Calculations on Cd₅HgS₃Te₃ (space group Cm) with DFT (PBEsol) (remark: doubtful: the gap is so narrow that the bands may be inverted) yield a hole mass (harmonic mean over directions) of 0.095 m_e.
Calculations on calcium tantalum oxide (CaTa₂O₆) (space group C2/m) with DFT (PBEsol) yield a calculated smallest direct gap of 4.112 eV.
With mTASK, we obtain for cesium indium bismuth iodide (Cs₂InBiI₆) (space group R3) an electron effective mass of 0.16 electron masses.
Calculations on hafnium cobalt nickel silicide (Hf₄CoNi₃Si₄) (space group Pm) with mBEEF yield a density of states within about 0.4 eV of the Fermi level of 0.519 states/eV per atom.
Calculations on AlB2-type TaB₂ with DFT-LDA yield a density of states within about 0.2 eV of the Fermi level of 0.310 states/eV per atom and a mean Fermi velocity of 9.209 10⁵ m/s.
With DFT-LDA, we obtain for In₂Te₅(II) (space group C2/c) (remark: doubtful: it includes the strain energy of another functional's geometry) a formation energy of -0.2 eV per atom. Experimentally, In2Te5 (phase not stated) has a formation enthalpy of -45.8 kcal/mol, or -0.284 eV/atom (298 K).
Calculations on NbIr (space group P4/mmm) with DFT-LDA yield a density of states within about 0.2 eV of the Fermi level of 0.822 states/eV per atom and a mean Fermi velocity of 6.152 10⁵ m/s.
Calculations on Ba3MgTa2O9 (space group P-3m1) (at 9 GPa) with HISS yield a calculated band gap of 5.8 eV.
With r2SCAN meta-GGA, we obtain for sodium tin antimonide (NaSnSb) (space group P6₃mc) a formation energy of -0.3 eV per atom.
Calculations on Ga₂SeSTe (space group Cc) with r2SCAN meta-GGA yield an electron effective mass of 0.40 electron masses.
With HSEsol, we obtain for the Mg-Ir-Pt-Al compound Mg₄IrPtAl₂ (space group P6̄m2) (under biaxial strain of -2% in the (0001) plane) (remark: doubtful) a density of states within about 0.2 eV of the Fermi level of 0.292 states/eV per atom.
Calculations on gray As (space group R3̄m) (uniaxially strained by -2% along [11̄00]) with rVV10 (remark: without LO-TO splitting) yield a highest zone-center phonon of 249 cm⁻¹. Measurements on unstrained As (A7, R-3m) find a highest zone-centre phonon of 257 cm⁻¹ (A1g mode, approximate, Raman spectroscopy).